First-principles data

HISS predicts that the (11-20) facet of BeZn₃Se₄ (R3m) (3.9 Å slab) (remark: doubtful: it includes the strain energy of another functional's geometry) has a surface energy of 0.30 J/m².
PET-OMat-S (machine-learned potential) predicts that the (11-20) facet of Hf₄AlC₂Te (P-6m2) (5.0 Å slab) has a surface energy of 1.79 J/m².